{"formula": "AsIn₃S₃", "sg": "#8", "case": "-0.75% biaxial strain parallel to (010)", "xc": "MACE-MPA-0 (machine-learned potential)", "volume per atom [Å^3/atom]": 28.7}
{"formula": "ordered Hf₀.₅Ti₀.₅NiSi", "sg": "#38", "case": "-1.5% biaxial strain parallel to (001)", "xc": "optB86b-vdW", "DOS within ~0.2 eV of EF [states/eV per atom]": 0.535}
{"formula": "alpha-PbO2-type tin(IV) oxide", "case": "ε_[001] = +2.4%, uniaxial", "xc": "hybrid DFT (HSE06)", "E_onset (α = 10 μm⁻¹) [eV]": 5.030, "power reflection coefficient at 589 nm [%]": 9.929, "index of refraction at 589 nm": 1.920, "589 nm extinction coefficient": 0.000, "index of refraction at 193 nm": 2.153, "193 nm extinction coefficient": 0.325, "measured": "unstrained SnO2 (tetragonal, P42/mnm): refractive index = 1.997 (293 K)"}
{"formula": "PdPt₅", "sg": "#12", "case": "ε_[010] = -0.75%, uniaxial", "xc": "DFT (r2SCAN)", "volume per atom [Å^3/atom]": 15.2}
{"formula": "C₆H₄IN₃", "sg": "#43", "xc": "HSE06+D3(BJ)", "formation energy per atom [eV per atom]": 0.12}
{"formula": "CuFe₂Pd₉", "sg": "#123", "xc": "PET-OMat-S (machine-learned potential)", "wavenumber of the lowest-lying optical phonon at the Brillouin zone centre (negative if imaginary) [cm⁻¹]": 73.15}
{"formula": "Pb3SnMgTe5", "sg": "R3m", "case": "-3% uniaxial strain along [11-20]", "xc": "DFT-LDA", "electron effective mass m* [m0]": 0.20}
{"formula": "AsTe₂", "sg": "#12", "xc": "HSE06+D3", "calculated Eg (direct) [eV]": 0.481}
{"formula": "NbW", "sg": "#65", "xc": "vdW-DF-cx", "DOS within ~0.2 eV of EF [states/eV per atom]": 0.623, "mean Fermi velocity ⟨vF⟩ [10⁵ m/s]": 7.561}
{"formula": "As₃RbZn₄", "sg": "#123", "xc": "MACE-MPA-0 (machine-learned potential)", "formation energy per atom [eV per atom]": -0.30}
{"formula": "C₅Si₆Sn", "sg": "#156", "case": "at 1.5 GPa", "xc": "r²SCAN+rVV10", "length of lattice vector a [Å]": 2.928, "lattice constant c [Å]": 20.14, "mass density [g cm⁻³]": 3.856, "average nearest-neighbor distance ⟨dNN⟩ [Å]": 1.912, "shortest Sn–X distance (X in the first shell) [Å]": 2.689, "longest center-to-vertex distance in the Sn coordination polyhedron [Å]": 2.928}
{"formula": "BiGe₂SbSe₆", "sg": "#8", "xc": "DFT (PBEsol)", "volume per atom [Å^3/atom]": 23.9}
{"formula": "Pt₂S₆V", "sg": "#12", "xc": "r²SCAN+rVV10", "net magnetic moment μ [μ_B/atom]": 0.11}
{"formula": "Hf2Ti4NiSb", "sg": "Pm", "xc": "PET-OMat-S (machine-learned potential)", "volume per atom [Å^3/atom]": 17.8}
{"formula": "Ba₂IrO₆Sc", "sg": "#225", "xc": "DFT-LDA", "remark": "doubtful", "volume per atom [Å^3/atom]": 12.9}
{"formula": "GeWZr", "sg": "#129", "xc": "DFT (r2SCAN)", "formation energy per atom [eV per atom]": -0.48}
{"formula": "C₂LiS₂", "sg": "#12", "xc": "DFT (PBEsol)", "remark": "without LO-TO splitting", "maximum zone-center phonon frequency (no LO-TO splitting) [cm⁻¹]": 1480}
{"formula": "CsFrNaSb", "sg": "#164", "xc": "hybrid DFT (HSE06)", "calculated Eg (direct) [eV]": 0.825, "Hill-averaged shear modulus GH [GPa]": 5.98, "Hill-averaged Young's modulus [GPa]": 14.83, "elastic tensor component C11 [GPa]": 22.87, "elastic tensor component C12 [GPa]": 8.12, "elastic tensor component C13 [GPa]": 6.91}
{"formula": "CsS₂Sc", "sg": "#194", "xc": "DD-PBE0", "calculated Eg (direct) [eV]": 3.840}
{"formula": "BrPdSe", "sg": "#12", "xc": "rev-vdW-DF2", "formation energy per atom [eV per atom]": -0.41}
{"formula": "Ni₅Pr", "sg": "#191", "case": "+2.4% (0001) biaxial strain, out-of-plane dimension fixed", "xc": "PBEsol+SOC", "remark": "doubtful", "maximum site-projected spin moment [μ_B]": 1.708}
{"formula": "LiTaSe3", "sg": "R3c", "xc": "DFT (PBEsol)", "remark": "doubtful", "low-frequency dielectric constant": 65.7}
{"formula": "AsB₄P₃", "sg": "#156", "xc": "PET-OMat-S (machine-learned potential)", "Hill-averaged shear modulus GH [GPa]": 144.3, "Hill-averaged Young's modulus [GPa]": 327.3, "elastic tensor component C11 [GPa]": 356.2, "elastic tensor component C12 [GPa]": 61.29, "elastic tensor component C13 [GPa]": 26.18, "elastic tensor component C33 [GPa]": 400.2}
{"formula": "Ag2AlSbSe4", "sg": "Cmme", "xc": "PET-MAD-S 1.6 (machine-learned potential)", "B0 [GPa]": 64}
{"formula": "ordered Hf₀.₅Zr₀.₅SnS₄", "sg": "#12", "case": "-1.2% biaxial strain parallel to (001)", "xc": "DFT (PBEsol)", "E(ε) − E(0) [meV atom⁻¹]": 2.279, "mean biaxial stress (tension positive) [GPa]": -1.231}
{"formula": "GeNi₃Se₄", "sg": "#38", "xc": "DFT (r2SCAN)", "mass density [g cm⁻³]": 5.938, "average nearest-neighbor distance ⟨dNN⟩ [Å]": 2.314}
{"formula": "BiInSSe₂", "sg": "#156", "xc": "MN15-L", "directionally averaged hole effective mass (harmonic mean) [m0]": 0.603}
{"formula": "BInN₂", "sg": "#160", "xc": "RPA@r²SCAN", "formation energy per atom [eV per atom]": 0.11}
{"formula": "C₇H₈O₂Te", "sg": "#2", "xc": "OFR2", "remark": "doubtful", "directionally averaged hole effective mass (harmonic mean) [m0]": 2.229}
{"formula": "GeMg₂Ru₄Zr", "sg": "#123", "xc": "hybrid DFT (HSE06)", "formation energy per atom [eV per atom]": -0.36}
{"formula": "Mo3Co2NiSi3", "sg": "P3m1", "xc": "DFT (PBEsol)", "elastic tensor component C33 [GPa]": 304.3, "elastic tensor component C44 [GPa]": 35.55, "Poisson's ratio (Voigt–Reuss–Hill average)": 0.425, "longitudinal acoustic velocity (polycrystalline average) [km/s]": 5.865, "polycrystalline shear wave velocity [km/s]": 2.116, "Debye temperature ΘD from the average sound velocity [K]": 297.0}
{"formula": "Mg2Al2CdS6", "sg": "C2/m", "xc": "DFT (r2SCAN)", "electron effective mass m* [m0]": 0.37}